| formula | theory | remark | log10 of the forward rate constant in s⁻¹ (200 °C) | log10 of the forward rate constant in s⁻¹ (300 °C) | log10 of the forward rate constant in s⁻¹ (400 °C) | log10 of the reaction probability per collision from the gas (300 °C) |
|---|---|---|---|---|---|---|
| cyclo[CH2CH2CH2CHCH](ads) → cyclo[CH2CH2CHCHCH](ads) + H(ads) over Al-terminated Al3Ti (110) | harmonic transition-state theory on r2SCAN+rVV10//rev-vdW-DF2 | the same calculation in rev-vdW-DF2 missed its lab check on barriers | 1.6 | 3.4 | 4.7 | -8.2 |